Compound  Space group  System  Theory  Remark  Result
NH2/NH-terminated amorphous Si3N4 (4.3 NH2/nm², 4.3 NH/nm²)  -  RuO4 adsorbed on a full inhibitor layer of butylamine (bound by BuNH2 → C4H11N*; 1.7 per nm²), surface cell area 1.16 nm², p = 10 Pa  transition-state theory on HSE06-D3(BJ)//r2SCAN+rVV10  not checked against measurements; one patch of a glass that a learned potential made; the adsorbed precursor is ionized, so this holds only at about one per cell; the slab has a lower form; with estimated vibrations  log₁₀ of the equilibrium fractional surface coverage of the undissociated molecule at 250 °C, reactions excluded -1.8
polar orthorhombic (Pca21) ZrO2 with Sr on 3.12% of the cation sites and compensating vacancies on 1.56% of the O sites  -  (001) film at +1% biaxial strain, one quasi-random Zr31SrO63 cell, uniform polarization reversal with oxygen crossing the cation planes, through Pbcm  r2SCAN+rVV10  -  mean anion displacement relative to the cations 0.708 Å; path-averaged Z* per anion -2.04 e
bare Ru(0001) surface  -  methoxo(methyl)bis(methylcyclopentadienyl)hafnium adsorbed on a full inhibitor layer of pyridine (bound by pyridine → pyridine*; 2.5 per nm²), cell footprint 1.57 nm²  r2SCAN+rVV10  not checked against measurements  adsorption energy for molecular (undissociated) adsorption, negative if favorable -0.92 eV
tetragonal rutile O2Sn  -  nitrogen substituting for oxygen (N_O), charge +2, spin 1/2, about C1 symmetry, nucleus: Sn with 6 O at 2.04 to 2.09 Å, 4.31 Å from the atom with the most spin  DD-PBE0 on HSE06 geometries  this charge is never the stable one; the isotropic part lacks core polarization  isotropic ¹¹⁹Sn hyperfine coupling constant A_iso 20.6 MHz; A_dip(¹¹⁹Sn) (A∥ = A_iso + 2A_dip) 0.49 MHz
the reaction MoO(OH)Br2* → MoOBr2* + OH* on Si-terminated Mo3Si(110)  -  -  harmonic transition-state theory on RPBE//rev-vdW-DF2  -  log10(kf/s⁻¹) at 200 °C 10.6; log10(kf/s⁻¹) at 300 °C 11.1; log10(kf/s⁻¹) at 400 °C 11.4; lg(k_rev/s⁻¹) at 300 °C, site-normalised, unit coverages 7.9
substitutional N on the O site in amorphous In-Zn-O (In:Zn = 1:5)  -  site average  r2SCAN  a learned potential made the glass; not checked against measurements, and a related check on crystals missed; the sites that gave a value needn't be typical  incorporation energy of ½N2 into the O vacancy (initial charge 0, final charge -1, Fermi energy at the CBM, negative if exothermic) 0.63 eV; incorporation energy of ½N2 into the O vacancy (initial charge +2, final charge -1, Fermi energy at the CBM, negative if exothermic) 1.37 eV
AlH(CH3)Cl(ads) on RuAl(100) with Al termination  -  -  detailed balance with unit sticking on r2SCAN+rVV10//rev-vdW-DF2  the same calculation in rev-vdW-DF2 missed its lab check on binding energies  base-10 logarithm of the desorption rate constant in s⁻¹ at 200 °C -7.6; base-10 logarithm of the desorption rate constant in s⁻¹ at 300 °C -3.1; base-10 logarithm of the desorption rate constant in s⁻¹ at 400 °C 0.0
BCl3(ads) → BCl2(ads) + Cl(ads) on the Co(0001) surface  -  -  rev-vdW-DF2  not checked against measurements  reaction energy with each species adsorbed separately -0.55 eV
Li2AuIn  F-43m  -  PBEsol + Boltzmann transport with electron-phonon scattering  the same calculation in r2SCAN missed its lab check  phonon-limited electrical resistivity at 295 K 8.70 micro-ohm cm; electron mean free path λ at 295 K, from the ρλ product and the phonon-limited resistivity 11.1 nm
Si(110), with one H on each top Si atom  -  etch step (*Si)(*SiH)2SiF + HF(g) + HF(g) → (*SiH)2SiF2 + *SiH + HF(g) (HF breaking the Si-Si back bond, with a second HF as the proton's relay), 1.25 nm² cell  RPBE//r2SCAN+rVV10  r2SCAN+rVV10 missed its lab check on barriers  barrier height ΔE‡ above the adsorbed pre-reaction complex 1.99 eV; barrier height relative to the separated reactants 1.68 eV; reverse activation barrier measured from an intermediate state 2.40 eV
diamond-cubic Ge  Fd-3m  Sn on Ge's site next to interstitial H, net spin 0 μB at charge +1 and 1 μB at charge 0, in a metastable form at charge +1  HISS  one charge is never the lowest (negative U); the pair isn't bound at some charges; one charge would lose its carrier to a band; such values missed their lab check  free-to-bound emission linewidth at 0 K (electron capture in charge state +1) 0.10 eV
amorphous HfO2 surface with an OH density of 6.7 nm⁻²  -  tetrakis(tert-butoxo)hafnium adsorbed on a full inhibitor layer of bis(dimethylamino)dimethylsilane (bound by SiMe2(NMe2)2 + H* → SiC4H12N* + C2H7N; 1.7 per nm²), less one molecule per cell,, surface cell area 1.19 nm², p = 10 Pa  transition-state theory on ωB97M-V//r2SCAN+rVV10  not checked against measurements; crowded by its periodic images; one patch of a glass that a learned potential made; with estimated vibrations  log₁₀ of the equilibrium fractional surface coverage of the undissociated molecule at 250 °C, reactions excluded -2.2
the reaction SiClI2* → SiI2* + Cl* on Ni-terminated δ-Ni2Si(100) (axes b < a < c)  -  -  r2SCAN+rVV10//rev-vdW-DF2  not checked against measurements; a bond is so stretched that an adsorbate may be little more than its pieces  reaction energy with each species adsorbed separately -0.14 eV
gaseous Ca(O2CH)2⁻  -  doublet, anion of: bis(formato)calcium  ωB97X-D3(BJ)  -  zero-point vibrational energy (ZPVE) 1.251 eV
gaseous WCl5(OMe2)⁻  -  triplet, anion of: pentachloro(dimethyl ether)tungsten  ωB97X-D3(BJ)  -  largest chlorine–tungsten–oxygen bond angle 178 °
amorphous InGaZnO4  -  Zn atom (neighbours O at 1.92, 1.96 and 2.01 Å; H at 1.74 Å; nearest metal In at 3.09 Å; 1.74 Å from the defect) at an O vacancy holding one H (charge +1; as H on metal; the missing O was bonded to 3 In and 1 Zn; nearest metals Zn at 1.9 Å, In at 2.0 Å, In at 2.4 Å, In at 2.4 Å and Ga at 3.5 Å)  r2SCAN  not checked against measurements; a learned potential made the glass; without the cell's charged background, about 0.2 eV higher per unit of positive charge; with the core hole its sign may differ  initial-state chemical shift of the Zn 1s binding energy from its mean in the defect-free film 1.36 eV; ΔEB(Zn 1s, initial state) with respect to the same site in the defect-free cell 0.90 eV
Mo(C6H6)2 adsorbed on hydroxylated α-Al2O3(0001), with 15.3 bridging OH per nm²  -  coverage 0.73 per nm², intact  r2SCAN+rVV10  -  closest nonbonded contact between adsorbate H and surface O 2.28 Å; largest change in Mo–C bond distance upon adsorption 0.028 Å
Cu  Fm-3m  Fe migration by the vacancy mechanism, on Cu's site, paired with a vacancy of Cu  RPBE on r2SCAN geometries  not checked against measurements  migration barrier in all three dimensions 0.73 eV; maximum saddle-point energy of the dopant-moving jumps, with the lowest dopant–vacancy pair as zero 0.73 eV; Eb(solute–vacancy), with Eb > 0 for attraction 0.02 eV
otherwise clean Si(001)-2×1, with one P atom in the nearest like top site that isn't bonded to the site  -  reaction SiH2Cl* → SiHCl* + H* (decomposition of an adsorbed fragment; the group's H moves to a surface Si atom that is three or more bonds from its site, and its Si atom bonds to a surface Si atom that is two bonds from its site) at the two atoms of one dimer (Si-SiH2Cl and Si-Cl), 2.36 nm² cell  HSE06-D3(BJ)//r2SCAN+rVV10  not checked against measurements; a bare dimer is flat rather than buckled in some state  reaction energy (negative = exothermic) -0.59 eV; reaction energy to the product, at the best site found -0.91 eV
CH3N(CH2)CH2CH2N(CH3)CH3* → CH3N(CH2)CH2CHN(CH3)CH3* + H* on Co/Si-terminated CoSi(100)  -  -  r2SCAN+rVV10//rev-vdW-DF2  not checked against measurements; the slab's lower magnetic state isn't used  reaction energy with each species adsorbed separately 0.10 eV
AlN  -  migration of the vanadium interstitial, path: the lowest for long-range travel within one plane, charge +2  PBEsol  depends on the cell's size; a rival form or path lies close; the supercell may bias an open shell's anisotropy; not checked against measurements  minimum eigenvalue of ΔPij = Pij(saddle) − ⟨Pij(ground state)⟩, averaged over orientations, P being the elastic dipole tensor (positive for expansion) -0.2 eV; intermediate principal value of the saddle-point elastic dipole tensor relative to the orientation-averaged ground state (positive = expansive) 1.3 eV; largest principal value of the saddle-point elastic dipole tensor relative to the orientationally averaged ground-state dipole tensor (positive for lattice expansion) 16.8 eV
amorphous SiO2 surface with an OH density of 4.1 nm⁻²  -  etch step (*O)3Si(OH) + HF(g) + H2O(g) → (*O)3SiF + H2O(g) + H2O(g) (HF replacing OH, with H2O as the proton's relay), site with one Si atom initially bonded to four O atoms (1.60, 1.63, 1.64, 1.64 Å), 1.45 nm² surface cell  r2SCAN+rVV10  one patch of a glass that a learned potential made; one site of one small amorphous model; the surface is metastable, as it has a lower form  ΔE_ZPE for the barrier measured from the adsorbed state 0.01 eV; zero-point contribution to the energy of the transition state above the separated reactants 0.22 eV; zero-point correction to the co-adsorption energy of both molecules before reaction 0.21 eV; reaction ZPE change, ΔZPE_rxn (separated products minus separated reactants) 0.02 eV
PH3 adsorbed on a bare TiN(100) slab  -  coverage 0.86 × 10¹⁴ cm⁻², molecular state  vdW-DF2  -  shortest P-Ti bond length between adsorbate and surface 2.74 Å
prereactive complex for Mo(CO)5(g) + Si(OH)(OSiH3)3(g) → MoH(OSi(OSiH3)3)(CO)5(g)  -  singlet; second reactant: a molecular model of a lone silanol; surface modeled: silica  PBE0-D3(BJ)//ωB97X-D3(BJ)  not checked against measurements  relative enthalpy at 298 K (vs. separated reactants) -91.9 kJ mol⁻¹